Simulation summary

Formula	Functional	Remark	Thermodynamic threshold energy at 0 K [eV]
the gas-phase dissociative ionization e⁻ + AuCl(PH3) → Au(PH3)⁺ + Cl + 2 e⁻	B2GP-PLYP-D3(BJ)//ωB97X-D3(BJ)	not checked against measurements	10.96